Calculated properties

A Ga self-interstitial (Ga_i) in zinc-blende GaP in F-43m (charge 0, spin 1/2, about Cs symmetry, nucleus: P with 4 Ga at 2.30 to 2.38 Å, 2.3 Å from the atom with the most spin) was studied in HSE06 (remark: this charge is never the stable one; the state is in doubt; the isotropic part lacks core polarization), where its weakest principal phosphorus-31 hyperfine coupling equals 123 MHz, its ³¹P A-tensor principal component of second-largest magnitude equals 124 MHz and its ³¹P A-tensor principal component of greatest magnitude equals 177 MHz.